BEEF-vdW gives ordered BaHf0.5Zr0.5O3 [Fm-3m, No. 225] (under biaxial strain of -1% in the (001) plane) a calculated direct band gap of 3.437 eV.